| compound | system | method | remark | result |
|---|---|---|---|---|
| SiCl₃N(CH₃)₂ on tetragonal MoSi₂(112) with Si termination | - | rev-vdW-DF2 | this method missed its lab check on binding energies | Gibbs adsorption energy within the harmonic approximation at 200 °C and 10 Pa 0.49 eV; Gibbs adsorption energy within the harmonic approximation at 300 °C and 10 Pa 0.78 eV; Gibbs adsorption energy within the harmonic approximation at 400 °C and 10 Pa 1.07 eV |
| monoclinic polymorph of Hf₀.₂₅Zr₀.₇₅O₂ (space group P21/c) | unstressed, disorder represented by a single Zr₂₄Hf₈O₆₄ quasirandom cell | DFT-r2SCAN | - | theoretical E_gap 4.21 eV |
| isolated system of one neutral silicon atom and one neutral lead atom | lowest state found, classical two-body scattering using the repulsive portion of V(R), COM collision energy | scalar-relativistic CCSD(T) | not checked against measurements; less sure, as one determinant describes the pair poorly | transport cross-section σtr at E = 1000 eV 1.40 Å² |
| rutile-phase TiO₂ doped substitutionally with 1 Lu in place of Ti and interstitially with 1 H per 8 formula units | most stable of the configurations considered, sp. gr. P1, a ≤ b (ideal rutile axes), single domain at 0 K, cell fixed at its stress-free shape and volume | DFT-PBEsol | the same calculation in r2SCAN+rVV10 missed its lab check; undoped rutile TiO2 comes out much too soft | mean zero-frequency dielectric permittivity ε(0) 79.5; static k-value in the a direction 72.4; b-axis static k value 77.8; c-axis static κ 88.3 |